First-principles data

Ba2LuNbO6 (Fm-3m), neutral Lu-on-Ba antisite, 30-atom cell by PBE (remark: doubtful: the moment doesn't fit the electron count, so bands are partly filled on this k-mesh) -> net magnetic moment of the simulation cell (spin only) 0.547 Bohr magnetons, largest local spin magnetic moment μ_spin 0.242 Bohr magnetons